DFT results

Crystal  Symmetry  Functional  Zero-frequency electronic refractive index  High-frequency relative permittivity  Index of refraction n for 589 nm light  Double refraction at long wavelengths  Refractive-index anisotropy at 589 nm  Abbe no.
RbTlCdBr4  P21/m  r2SCAN+rVV10 shifted to the HSE06 gap  1.87  3.50  1.92  0.056  0.060  24
triclinic C₂₄H₁₄O₄  P1̄, triclinic  r2SCAN+rVV10 shifted to the HSE06 gap  1.85  3.41  1.91  0.391  0.448  18